Simulation summary

At the PBEsol level, the Al adatom on Al-terminated D023 Al3Zr(103) (bulk-truncated surface, most stable termination) (remark: not checked against measurements; this ideal face wouldn't be stable in equilibrium) shows an effective formation energy E_f,eff at T = 300 °C, referenced to the stoichiometric bulk of 0.08 eV. At the r2SCAN level, the Si-site vacancy at the Os/Si-terminated surface of the CsCl-type OsSi(110) slab (unreconstructed surface) (remark: not checked against measurements; this ideal face wouldn't be stable in equilibrium; uses lower magnetic states in which it wasn't relaxed) shows an effective formation energy E_f,eff at T = 300 °C, referenced to the stoichiometric bulk of 2.76 eV. At the RPBE level, the Si surface vacancy on MnP-structured NiSi(011) with Si termination (bulk-truncated surface, most stable termination) (remark: not checked against measurements) shows an effective formation energy E_f,eff at T = 300 °C, referenced to the stoichiometric bulk of 0.48 eV. At the PBEsol level, the Si vacancy on Si-terminated C40 NbSi2(10-12) (ideal cut, lowest-energy termination) (remark: not checked against measurements; this ideal face wouldn't be stable in equilibrium) shows an effective formation energy E_f,eff at T = 300 °C, referenced to the stoichiometric bulk of 0.79 eV. According to PBEsol, the Si adatom on RhSi(111) (B20 phase, Si-terminated) (bulk-truncated surface, most stable termination) (remark: not checked against measurements; this ideal face wouldn't be stable in equilibrium) has an effective formation energy E_f,eff at T = 300 °C, referenced to the stoichiometric bulk of 0.93 eV. At the RPBE level, adsorbed atomic Ti on Si/Ti-terminated TiSi2(001) (C49 structure) (unreconstructed surface) (remark: not checked against measurements; its lowest form is Ti on Si's site plus Si adatom; uses lower magnetic states in which it wasn't relaxed; this ideal face wouldn't be stable in equilibrium) shows an effective formation energy E_f,eff at T = 300 °C, referenced to the stoichiometric bulk of 1.47 eV. At the r2SCAN level, the Si vacancy on Si-terminated MnP-type IrSi(011) (ideal cut, lowest-energy termination) (remark: not checked against measurements; the perfect crystal would probably distort at 0 K; the crystal distorts easily, so it may depend on the cell; may not be converged with the cell's size) shows an effective formation energy E_f,eff at T = 300 °C, referenced to the stoichiometric bulk of 1.14 eV. According to PBEsol, the Al vacancy on Al/Rh-terminated CsCl-type RhAl(110) (ideal cut) (remark: not checked against measurements) has an effective formation energy E_f,eff at T = 300 °C, referenced to the stoichiometric bulk of 1.96 eV. At the RPBE level, the Ni vacancy on Ni/Si-terminated fluorite NiSi2(331) (bulk-truncated surface, most stable termination) (remark: not checked against measurements; its lowest form is Si vacancy plus Si on Ni's site; which defect holds an off-stoichiometry is unsure; this ideal face wouldn't be stable in equilibrium) shows an effective formation energy E_f,eff at T = 300 °C, referenced to the stoichiometric bulk of 0.03 eV. According to PBEsol, the Si adatom on Hf/Si-terminated FeB-type HfSi(001) (ideal cut, lowest-energy termination) (remark: not checked against measurements; this ideal face wouldn't be stable in equilibrium) has an effective formation energy E_f,eff at T = 300 °C, referenced to the stoichiometric bulk of -0.44 eV. At the PBEsol level, the Hf vacancy on Al/Hf-terminated CrB-type HfAl(001) (ideal cut) (remark: not checked against measurements; its lowest form is Al vacancy plus Al on Hf's site; this ideal face wouldn't be stable in equilibrium) shows an effective formation energy E_f,eff at T = 300 °C, referenced to the stoichiometric bulk of 0.70 eV. At the RPBE level, the Si adatom on VSi2(10-12) (C40 phase, Si-terminated) (bulk-truncated surface, most stable termination) (remark: not checked against measurements; uses lower magnetic states in which it wasn't relaxed; this ideal face wouldn't be stable in equilibrium) shows an effective formation energy E_f,eff at T = 300 °C, referenced to the stoichiometric bulk of 0.04 eV. According to RPBE, the Si_{i} defect in Zr2Si (dizirconium silicide) (#140) (remark: not checked against measurements) has an E_f,eff (300 °C, stoichiometric composition) of 3.73 eV. At the RPBE level, the Al vacancy on Al/Cu-terminated D513 Cu2Al3(10-10) (bulk-truncated surface, most stable termination) (remark: not checked against measurements; its lowest form is Cu vacancy plus Cu on Al's site; a lower form of the defect may exist; this ideal face wouldn't be stable in equilibrium) shows an effective formation energy E_f,eff at T = 300 °C, referenced to the stoichiometric bulk of 0.31 eV. At the RPBE level, the Si-site vacancy at the Y-terminated surface of the CrB-type YSi(010) slab (bulk-truncated surface, most stable termination) (remark: not checked against measurements; uses lower magnetic states in which it wasn't relaxed; this ideal face wouldn't be stable in equilibrium) shows an effective formation energy E_f,eff at T = 300 °C, referenced to the stoichiometric bulk of 1.57 eV. At the PBEsol level, the V_{Co} defect in CoSi (cobalt monosilicide) (#198) (remark: the same calculation in r2SCAN missed its lab check on diffusion in compounds) shows an E_f,eff (300 °C, stoichiometric composition) of 1.35 eV. According to r2SCAN, the Al adatom on Al/Sc-terminated L12 Al3Sc(111) (ideal cut) (remark: not checked against measurements) has an effective formation energy E_f,eff at T = 300 °C, referenced to the stoichiometric bulk of 0.31 eV. At the r2SCAN level, the Al adatom on Al/Pt-terminated fluorite PtAl2(110) (ideal cut) (remark: not checked against measurements; this ideal face wouldn't be stable in equilibrium) shows an effective formation energy E_f,eff at T = 300 °C, referenced to the stoichiometric bulk of -0.45 eV. According to PBEsol, V_La-V_Si divacancy in LaSi2 (lanthanum disilicide) (#141) (remark: the same calculation in r2SCAN missed its lab check on diffusion in compounds) has an E_f,eff (300 °C, stoichiometric composition) of 1.94 eV. At the PBEsol level, the Y vacancy on Al/Y-terminated D019 Al3Y(10-10) (bulk-truncated surface, most stable termination) (remark: not checked against measurements) shows an effective formation energy E_f,eff at T = 300 °C, referenced to the stoichiometric bulk of 0.83 eV. According to PBEsol, the Si vacancy on Si-terminated A15 Mo3Si(110) (bulk-truncated surface, most stable termination) (remark: not checked against measurements) has an effective formation energy E_f,eff at T = 300 °C, referenced to the stoichiometric bulk of 1.70 eV. At the r2SCAN level, the Al vacancy on Al-terminated C15 Al2Lu(111) (ideal cut, lowest-energy termination) (remark: not checked against measurements) shows an effective formation energy E_f,eff at T = 300 °C, referenced to the stoichiometric bulk of 1.04 eV. According to PBEsol, the Zr-site vacancy at the Al/Zr-terminated surface of the CrB-type ZrAl(001) slab (unreconstructed surface) (remark: not checked against measurements; its lowest form is Al vacancy plus Al on Zr's site; uses lower magnetic states in which it wasn't relaxed; this ideal face wouldn't be stable in equilibrium) has an effective formation energy E_f,eff at T = 300 °C, referenced to the stoichiometric bulk of 0.69 eV. At the RPBE level, the V_{Os} defect in AlOs (#221) (remark: the same calculation in r2SCAN missed its lab check on diffusion in compounds; uses lower magnetic states in which it wasn't relaxed) shows an E_f,eff (300 °C, stoichiometric composition) of 1.34 eV.